Simulation summary

Task: estimate the DFT-r2SCAN result for Al5 Cu7 Dy1 (Imm2, #44).
Answer: crystal density 6.67 g/cc, formation energy ΔE<sub>cp</sub> relative to the most competing phases 99 meV/atom and Fermi-level density of states 0.33 per eV per atom